Computed values

Formula & Symmetry & Theory & Bulk modulus [GPa] \\
\hline
RhAu$_{2}$FeO$_{4}$ & No. 166 & r2SCAN+U & 176 \\
TiSrLi$_{2}$Se$_{4}$ & No. 121 & r²SCAN & 36 \\
Sn$_{2}$InSb & No. 160 & r²SCAN & 42 \\
chalcopyrite BeGeP$_{2}$ & - & r2SCAN+rVV10 & 93 \\
CeBa$_{2}$O$_{4}$ & No. 55 & r²SCAN & 94 \\
Be$_{18}$Si$_{5}$C$_{14}$ & No. 115 & r²SCAN & 213 \\
Ba2HgTeO6 & Fm-3m & r²SCAN & 120 \\
Os2TiAl & P63/mmc & r²SCAN & 212 \\
BeSr$_{2}$Si$_{2}$O$_{7}$ & No. 113 & r²SCAN & 113 \\
PtK$_{2}$S$_{2}$ & No. 71 & r2SCAN+rVV10 & 43 \\
Sn$_{3}$TiO$_{6}$ & No. 146 & r²SCAN & 30 \\
Si$_{7}$S$_{4}$ & No. 121 & r²SCAN & 47 \\
Y$_{4}$CON$_{2}$ & No. 166 & PBEsol & 143 \\
W3MoB4Se11S & P-3m1 & r2SCAN+rVV10 & 49 \\
KNa4Ca4(AsO4)4F & I-4 & r²SCAN & 70 \\
W$_{2}$TaSi$_{6}$ & No. 139 & r²SCAN & 220 \\